Computed values

compound & space group & system & theory & remark & result \\
\hline
Al$_2$Pt & Fm$\bar{3}$m, no. 225 & C$_{\mathrm{i}}$ center, CH$_4$ and H$_2$ partial pressures of 1 bar each, compound formation neglected & RPBE on rescaled r2SCAN geometries & not checked against measurements; a lower, broken-up form of the interstitial isn't counted & log₁₀ solubility of C (C/host atomic ratio) at 100 °C -44.0; log₁₀ solubility of C (C/host atomic ratio) at 400 °C -22.0; log₁₀ solubility of C (C/host atomic ratio) at 800 °C -11.5 \\
cleavage of free TaF$_3$Cl$_2$⁺ into TaF$_3$Cl and Cl with the charge retained on the Cl fragment & - & - & ωB97M-V//ωB97X-D3(BJ) & not checked against measurements & D(0 K) 6.15 eV \\
perovskite SrTiO$_3$ with 1 Ti replaced by Ta and 1 O by N in a supercell of 8 formula units & - & most favorable arrangement found, cell and ions relaxed, space group P1, pseudo-cubic axes with a ≤ b ≤ c, monodomain fixed-strain response at 0 K & LDA & the same calculation in r2SCAN+rVV10 missed its lab check; seems to include a switch that may be irreversible; the cell is polar, so this may be a frozen ferroelectric's response; omits the quantum motion that keeps real SrTiO3 non-polar & ΔD/(ε$_0$ ΔE) along a between E = ±1 MV/cm 191; field-induced polarization along a at 1 MV/cm (stiffer sense) 11.67 μC/cm2; stored energy density at 1 MV/cm along a (stiffer field polarity) 4.51 J/cm³; a-axis polarisation induced by a field of 1 MV/cm in the more polarisable sense 22.07 μC/cm2; energy storage density at 1 MV/cm along the a axis, in the softer sense 5.13 J/cm³ \\
single Ru adatom at a densely packed step edge of Rh(100) & - & - & PBEsol & functionals disagree on its spin & E(step foot) − E(terrace) -0.474 eV \\
amorphous InGaZnO$_4$ (a-InGaZnO$_4$) & - & Zn atom (bonded to 5 O; 2.66 Å from the defect) at interstitial H (charge +1; as a hydroxyl; nearest metals Ga at 2.5 Å, Zn at 2.6 Å, Zn at 2.7 Å, In at 2.7 Å and Zn at 3.1 Å) & HSE06 on r2SCAN geometries & such values missed their lab check; a learned potential made the glass & ⁶⁷Zn quadrupole coupling C_Q (eQV_zz/h) 13.8 MHz \\
Se + I system (two neutral atoms in free space) & - & lowest-lying state found, unrestricted orbitals & scalar-relativistic r2SCAN & - & mean-square total spin ⟨S²⟩ at a distance of 1.3 Å 0.76; mean-square total spin ⟨S²⟩ at a distance of 1.4 Å 0.76; mean-square total spin ⟨S²⟩ at a distance of 1.5 Å 0.76; mean-square total spin ⟨S²⟩ at a distance of 1.6 Å 0.76; mean-square total spin ⟨S²⟩ at a distance of 1.8 Å 0.76; mean-square total spin ⟨S²⟩ at a distance of 2 Å 0.76 \\
acetylacetonate (acac) adlayer on Mo(321) & - & 1.11 nm² cell, acac: acetylacetonate & rev-vdW-DF2 & - & work function Φ at 3.6 nm⁻² 2.79 eV; average net Bader charge on each adsorbate at 3.6 nm^-2 -1.34 e \\
non-crystalline HfO$_2$ confined between the (001) faces of two Ti$_3$AlC electrodes & - & O atom (bonded to 4 Hf at 2.01 to 2.48 Å; 4.2 Å into the amorphous HfO2 from the electrode's outer plane) in a stack & r2SCAN ΔSCF & atoms' shifts narrowly missed their lab check; one small model of the interface; the stack's own moments are left out; the shift's zero is unsure by a few tenths of an eV & E$_B$ − ⟨E$_B$⟩ for O 1s (average taken in amorphous HfO$_2$, 3–5.5 Å from the metal) 0.16 eV \\
Au3Zn & Cmce & r2SCAN structure, axes c < b < a & LAK & - & ballistic conductance per unit area across the (001) plane 0.442 ×10¹⁵ S/m²; ballistic conductance per unit area across the (100) plane 0.404 ×10¹⁵ S/m²; ballistic conductance per unit area across the (010) plane 0.454 ×10¹⁵ S/m²; ballistic conductance per unit area across the (110) plane 0.454 ×10¹⁵ S/m²; ballistic conductance per unit area across the (101) plane 0.442 ×10¹⁵ S/m²; ballistic conductance per unit area across the (011) plane 0.458 ×10¹⁵ S/m² \\
α-quartz SiO2 & P3221 & interstitial Li, net spin 0 μB at charge +1 and 1 μB at charge 0 & r2SCAN & one charge is never the lowest (negative U); such barriers missed their lab check, and real ones can be far lower & classical hole-capture energy barrier from the crossing of the configuration-coordinate curves, initial charge 0 1.77 eV \\
clean TiN(100) & - & reaction RuCp2 → C10H9Ru* + H* (by C-H scission, on the surface's metal atoms; RuCp2 = bis(cyclopentadienyl)ruthenium) at a full inhibitor layer of butanethiol (bound by BuSH → C4H9S* + ½ H2; 5.6 per nm²), less one molecule per cell,, A = 1.78 nm², P = 10 Pa & transition-state theory on optB88-vdW//r2SCAN+rVV10 & not checked against measurements; from a constrained structure, not a true saddle; the reference layer relaxed to a lower form; with estimated vibrations & Arrhenius activation energy at 250 °C, relative to the adsorbed state 4.11 eV; base-10 logarithm of the unimolecular rate constant from the adsorbed state in s⁻¹ at 250 °C -26.8; log10 of the fraction of impinging molecules that react at 250 °C -37.8 \\
dissociative electron capture by gaseous RuO$_2$I$_2$ to give RuO$_2$I + I⁻ & - & - & B2GP-PLYP-D3(BJ)//ωB97X-D3(BJ) & not checked against measurements & minimum energy thermochemically required for the reaction at 0 K -1.03 eV \\
tetragonal (P42/nmc) Hf0.5Zr0.5O2 with Y on 12.5% of the cation sites and Nb on 12.5% of the cation sites & - & stress-free, one quasi-random Hf12Zr12Y4Nb4O64 cell & PBEsol & not checked against measurements & shortest lattice parameter of the pseudocubic cell 5.087 Å; pseudocubic lattice parameter b$_{pc}$, with a$_{pc}$ ≤ b$_{pc}$ ≤ c$_{pc}$ 5.101 Å; largest of the three pseudocubic cell lengths 5.171 Å \\
polar orthorhombic (Pca21) HfO2 with C on 6.25% of the cation sites & - & stress-free, one quasi-random Hf30C2O64 cell, uniform polarization reversal through the tetragonal structure & r2SCAN & not checked against measurements; the tetragonal structure is no minimum here, so the path may pass by others & barrier height for polarization switching 109.1 meV per formula unit; energy difference between the reversed and initial states at fixed dopant positions -3.2 meV per formula unit; spontaneous polarization P$_s$ (half the switched charge along c) 49.0 μC/cm2 \\
gaseous YH2(OH)⁻ & - & doublet, anion of: dihydrido(hydroxo)yttrium & ωB97X-D3(BJ) & - & Y(center)–H(ligand) distance 2.061 Å; distance between Y and O 2.035 Å; H–Y–H interatomic angle 108 degrees; angle subtended at Y by H and O 109 degrees \\
Ga(OH)$_2$(H$_2$O)-SbH$_2$ + Br$_2$ reaction in water (Ga–Sb bond oxidation, cluster model of GaSb) & - & 3 further explicit waters, etchant at 1 mol/L & ωB97M-V/C-PCM//B3LYP-D4 & this method missed its lab check; includes the metal's uptake of water; the metal may hold too few waters & complexation free energy at 25 °C (reactant complex minus separated reactants) 40.2 kJ mol⁻¹; G$_{rel}$ of the product complex (25 °C, reference: infinitely separated reactants) -261.1 kJ mol⁻¹ \\